We ran LDA on antimony replacing tungsten (Sb<sub>W</sub>) in WMoSe<sub>2</sub>Te<sub>2</sub> (space group P-3m1, No. 164) (substituted fraction x = 1/6) (remark: doubtful: it includes the strain energy of another functional's geometry) and found that its energy of substitution is 2.93 eV.
We ran PBEsol on arsenic replacing sulfur (As<sub>S</sub>) in Cu<sub>2</sub>CdGeS<sub>2</sub>Te<sub>2</sub> (space group Fmm2, No. 42) (substituted fraction x = 1/8) and found that its energy of substitution is 1.02 eV.
We ran PBEsol on carbon replacing nitrogen (C<sub>N</sub>) (next to 3 Hf and 3 Sc) in Sc<sub>2</sub>HfN<sub>3</sub> (space group P-3m1, No. 164) (substituted fraction x = 1/12) and found that its energy of substitution is 2.31 eV.
We ran PBEsol on germanium replacing arsenic (Ge<sub>As</sub>) in BaTaRuAs<sub>2</sub> (space group I-4m2, No. 119) (substituted fraction x = 1/10) and found that its energy of substitution is 0.64 eV.